r2SCAN+U run on Li4MnSi2O7 (space group Cc) finished: Si–O nearest-neighbor distance = 1.61 Å, Li–O nearest-neighbor distance = 1.89 Å, Mn–O nearest-neighbor distance = 2.03 Å
r2SCAN+rVV10 run on tetragonal Ga2BiSb (space group I-42d) finished: magnitude of e²qQ/h at the Bi site = 1.93 MHz, highest pure quadrupole resonance frequency of bismuth = 0.322 MHz, principal EFG component Vzz at the Sb site = 0.13 ×10²¹ V/m², EFG asymmetry parameter η at the Sb site = 0.00, magnitude of e²qQ/h at the Sb site = 1.74 MHz, highest pure quadrupole resonance frequency of antimony = 0.523 MHz